Calculated properties

When a neutral aluminum-on-silicon antisite (Al_Si) (4-fold site) in Y2Ni4AlSi3 in P-4m2 (30-atom cell, from the pure elements) is calculated with r2SCAN, the formation energy is 0.55 eV.
When a neutral copper monovacancy (V_Cu) in Nb2Cu3Al in P63/mmc (36-atom cell, from the pure elements) is calculated with SevenNet-l3i5 (machine-learned potential), the formation energy is 1.16 eV.
We ran PBEsol on a neutral molybdenum-on-nickel antisite (Mo_Ni) (next to 2 Mo and 10 Ni) in MoNi8 in I4/mmm (27-atom cell, Mo-rich) and found that its formation energy is 0.55 eV.
We ran mBEEF on a neutral fluorine monovacancy (V_F) (site 1 of 2) in Ba2AuTe2F2 in P-4m2 (28-atom cell, from the pure elements) (remark: doubtful: it includes the strain energy of another functional's geometry) and found that its formation energy is 4.77 eV.
When neutral boron in an interstitial position (B_i) in TiNiSi4 in C2/m (36-atom cell, from the pure elements) is calculated with HSE06 (remark: doubtful: it includes the strain energy of another functional's geometry), the formation energy is 0.52 eV.
When a neutral yttrium monovacancy (V_Y) in YPo in Fm-3m (32-atom cell, Y-rich) is calculated with r²SCAN+SOC (remark: doubtful: it includes the strain energy of another functional's geometry), the formation energy is -0.70 eV.
We ran PET-OMat-S (machine-learned potential) on a neutral Si vacancy (site 5 of 5) in Ni31Si12 in P321 (43-atom cell, Si-rich) and found that its formation energy is 2.42 eV.
When neutral nitrogen in an interstitial position (N_i) in cubic Laves phase CaRh2 (24-atom cell, Ca-rich) is calculated with optB88-vdW (remark: doubtful: it includes the strain energy of another functional's geometry), the formation energy is 0.29 eV.
We ran PBEsol on a neutral gold monovacancy (V_Au) in BaMgAuZn in R3m (32-atom cell, from the pure elements) and found that its formation energy is 1.79 eV.
We ran WC on a neutral scandium monovacancy (V_Sc) in CaScCu2Ge2 in P-3m1 (24-atom cell, from the pure elements) (remark: doubtful: it includes the strain energy of another functional's geometry) and found that its formation energy is 3.27 eV.
We ran MACE-MPA-0 (machine-learned potential) on neutral oxygen in an interstitial position (O_i) in Ca2YCu2 in P4/mbm (30-atom cell, from the pure elements) and found that its formation energy is -5.80 eV.
We ran PET-OMAD-S (machine-learned potential) on a neutral zinc interstitial (Zn_i) in Ba2MgAg3Zn4 in P-4m2 (30-atom cell, from the pure elements) and found that its formation energy is 0.49 eV.